Calculated properties

compound & symmetry & theory & calculated excess of the least direct gap over the band gap in TASK [eV] \\
\hline
orthorhombic vanadyl phosphate & Ama2, No. 40 & TASK & 0.00 \\
triclinic Ca$_{2}$Hf$_{5}$O$_{12}$ & P$\bar{1}$, No. 2 & TASK & 0.13 \\
Cu2P4S11 & C2 & TASK & 0.09 \\
tetragonal Ca$_{2}$SnS$_{4}$ & P$\bar{4}$, No. 81 & TASK & 0.00 \\